Calculated properties

- amorphous InGaZnO4 with 6.9 OH per nm², reaction O-H* + HfCl4 → O-HfCl3* + HCl (first ligand exchange), 1.16 nm² cell: ωB97M-V//r2SCAN+rVV10 (remark: not checked against measurements; a more strongly bound state lies off this path; one patch of a glass that a learned potential made) pre-reaction adsorption energy, negative when bound -2.90 eV